With EAM (force field), we obtain for orthorhombic Co2PtAl in Pmmm (biaxial ε∥ = +1.6%, (100) plane) a strain energy Es of 5.088 meV atom⁻¹ and an average in-plane stress (σxx + σyy)/2 (tensile > 0) of 3.892 GPa.